crystal	symmetry	functional	ΔHf [eV/atom]
ZnCuYAs2	P3m1	HSE	-0.8
ZnSrOSe	Cmcm	rev-vdW-DF2	-1.8